{"formula": "rutile WO2", "sg": "P42/mnm", "xc": "r²SCAN", "density of states within about 0.2 eV of the Fermi energy [states/eV per atom]": 0.297, "modulus of rigidity (Hill average) [GPa]": 160.0, "isotropic Young's modulus in the Voigt–Reuss–Hill (VRH) scheme [GPa]": 410.6, "elastic constant C11 [GPa]": 463.6, "elastic constant C12 [GPa]": 347.5, "elastic constant C13 [GPa]": 173.8}